{"formula": "an O vacancy with added F near the interface of amorphous SiO2 on amorphous InGaZnO4", "case": "0.1 Å into the amorphous SiO2 from interface 2", "xc": "TASK", "remark": "one site in one model; one charge is only metastable; the glass itself may hold the carrier; the same calculation in HSE06 missed its lab check", "+1/0 CTL referenced to the VBM of amorphous InGaZnO₄ [eV]": 2.61}
{"formula": "near-interface Cu_Ga in an a-Al₂O₃/a-InGaZnO₄ stack", "case": "0.5 Å from interface 2 in a-InGaZnO₄, coordinated by 5 O", "xc": "HISS", "remark": "one site in one model; one charge is only metastable; the glass itself may hold the carrier", "-1/-2 CTL referenced to the VBM of amorphous InGaZnO₄ [eV]": 3.67}
{"formula": "near-interface In_Hf in an a-HfO₂/a-InGaZnO₄ stack", "case": "1.5 Å from interface 1 in a-HfO₂, coordinated by 6 O", "xc": "DFT (r2SCAN)", "remark": "one site in one model; a metastable level in HSE06; the same calculation in HSE06 missed its lab check", "0/-1 CTL referenced to the VBM of amorphous InGaZnO₄ [eV]": 0.49}